When an M-phase (P21/c) Hf0.5Zr0.5O2 (010) film with 12 layers of metal ions and vacuum on both sides (alternating Hf/Zr atomic layers, clean surfaces) is calculated with r²SCAN+rVV10 (remark: not checked against measurements), the mean Bader charge of the cations in cation layer 7 from the higher-vacuum-level face is 2.66 e, the mean Bader charge of the cations in cation layer 8 from the higher-vacuum-level face is 2.66 e, the mean Bader charge of the cations in cation layer 9 from the higher-vacuum-level face is 2.66 e, the mean Bader charge of the cations in cation layer 10 from the higher-vacuum-level face is 2.66 e, the mean Bader charge of the cations in cation layer 11 from the higher-vacuum-level face is 2.65 e and the mean Bader charge of the cations in cation layer 12 from the higher-vacuum-level face is 2.62 e.

We ran r²SCAN+rVV10 on an isolated slab with 8 metal-atom layers built from bulk ferroelectric Pca21 HfO2 in the (101) orientation (polar c axis, coverage of 3 H2O per 36 Å² on each face) (remark: not checked against measurements; it may have no barrier to the lower form; only metastable) and found that its mean QTAIM charge of the cations in cation plane 7 from the surface at the positive end of the polarization is 2.67 e and its mean QTAIM charge of the cations in cation plane 8 from the surface at the positive end of the polarization is 2.68 e.

When a free-standing (101) film of 8 cation layers cut from polar orthorhombic (Pca21) ZrO2 (polar axis c, with 1 H2O taken up on each face per 37 Å² cell) is calculated with r²SCAN+rVV10 (remark: not checked against measurements; it may have no barrier to the lower form; only metastable), the mean QTAIM charge of the cations in cation plane 7 from the surface at the positive end of the polarization is 2.68 e and the mean QTAIM charge of the cations in cation plane 8 from the surface at the positive end of the polarization is 2.65 e.